With DFT (PBE), we obtain for BrClTi(100) [P4/nmm] (film 11.5 angstroms in thickness) an EA of 3.88 eV.
Calculations on tetragonal SeTl(101) [I4/mcm] (film 10.8 angstroms in thickness) with DFT (PBE) yield an EA of 4.20 eV.
Calculations on the (11-20) surface of LiInO2 [R-3m] (7.9 Å film) with PBE0@PBE yield an EA of 3.26 eV.
Calculations on the (11-20) surface of SiGe [P3m1] (4.0 Å film, hydrogen-capped) with DFT (PBE) yield an EA of 2.90 eV.
With DFT (PBEsol), we obtain for CaMgO4(001) [P21/c] (film 10.3 angstroms in thickness) an EA of 1.51 eV.
With PBEsol+D3(BJ), we obtain for InLiSe2(010) [Pna21] (film 8.4 angstroms in thickness) an EA of 4.13 eV.
Calculations on AlGaO3(0001) [R-3] (film 4.5 angstroms in thickness) with DFT-LDA yield an EA of 3.64 eV.
With DFT-LDA, we obtain for a two-dimensional crystal of 3R-MoS2 (3 ML) (remark: doubtful) an EA of 4.45 eV. In experiments on MoS2 (P63/mmc), the electron affinity is 4 eV.
With PBE0@PBE, we obtain for trirutile MgO6Ta2(001) (film 13.8 angstroms in thickness) an EA of 3.72 eV.
Calculations on a sheet of AlCl3 [C2/m] (2 layers) with DFT-LDA yield an EA of 2.57 eV.
Calculations on the (100) surface of K5Cl3Br2 [C2/m] (6.6 Å film) with r2SCAN meta-GGA yield an EA of 1.61 eV.
With HSE06@PBE, we obtain for KRbS3(100) [Cmc21] (film 11.0 angstroms in thickness) an EA of 2.81 eV.
With DFT (PBE), we obtain for the (0001) surface of trigonal Te [P3121] (6.0 Å film) an EA of 5.17 eV. In experiments on Te (P3121), the electron affinity is 4.6 eV.
With r2SCAN meta-GGA, we obtain for C2GeSi2Sn(010) [Cm] (film 3.4 angstroms in thickness) an EA of 3.60 eV.
Calculations on the (11-20) surface of CdHg2SeTe2 [P3m1] (4.6 Å film) with DFT (PBE) yield an EA of 3.82 eV.
Calculations on C2SiZr(10-10) [P63mc] (film 8.5 angstroms in thickness) with PBE0@PBE yield an EA of 2.39 eV.
With HSE06 hybrid DFT, we obtain for zinc-blende GaSb(110) [F-43m] (film 10.8 angstroms in thickness) an EA of 3.74 eV. In the lab, it shows an electron affinity of 4.06 eV (single crystal, (110) face, photoelectric threshold minus gap).
Calculations on wurtzite TeZn(10-10) [P63mc] (film 11.3 angstroms in thickness) with DFT (PBE) yield an EA of 3.65 eV. Measurements on TeZn (zincblende, F-43m) find an electron affinity of 3.53 eV (300 K).
With PBE0@PBE, we obtain for CNa(110) [I41/acd] (film 7.1 angstroms in thickness) an EA of 0.94 eV.
Calculations on chalcopyrite CuInSe2(110) (film 6.1 angstroms in thickness) with HSEsol yield an EA of 4.36 eV. Measurements on CuInSe2 (chalcopyrite, I-42d) find an electron affinity of 4.6 eV (300 K).
Calculations on LaNaTe2(10-10) [R-3m] (film 7.9 angstroms in thickness) with r2SCAN meta-GGA yield an EA of 3.58 eV.
Calculations on the (001) surface of anhydrite (CaO4S) [Cmcm] (film 10.5 angstroms in thickness) with r2SCAN meta-GGA yield an EA of 1.13 eV.
With DFT-LDA, we obtain for a two-dimensional crystal of SSeSn [P21/m] (number of layers: 1) an EA of 5.50 eV.
Calculations on a (11-20) slab of CdTe2Zn (~9 Å slab cut parallel to the {110} planes of the cubic parent structure) with HSE06@PBE yield an EA of 3.33 eV.
Calculations on the (001) surface of karrooite (MgO5Ti2) [Cmcm] (film 10.0 angstroms in thickness) with DFT (PBEsol) yield an EA of 3.85 eV.
Calculations on C3Si2Sn(100) [Imm2] (film 9.7 angstroms in thickness) with DFT-LDA yield an EA of 5.10 eV.
Calculations on a two-dimensional crystal of OSn [Pmn21] (number of layers: 1) with r2SCAN meta-GGA yield an EA of 2.81 eV. In the lab, OSn (P4/nmm) shows an electron affinity of 3.8 eV (printed film about 4 nm thick, UPS).
With DFT (PBE), we obtain for MgO3Si(100) [C2/m] (film 5.2 angstroms in thickness) an EA of 3.37 eV.
With DFT (PBEsol), we obtain for a two-dimensional crystal of S8Se5Te3Zr8 an EA of 5.10 eV.
With PBE0@PBE, we obtain for a two-dimensional crystal of S3SeSn2 [Cm] (2 ML) (remark: doubtful) an EA of 4.61 eV.
With rev-vdW-DF2, we obtain for a two-dimensional crystal of Br6Cu2Re [R-3] (number of layers: 1) an EA of 5.42 eV.
Calculations on a sheet of HfSSe [P3m1] (3 layers) with HSE06@PBE (remark: doubtful) yield an EA of 4.79 eV.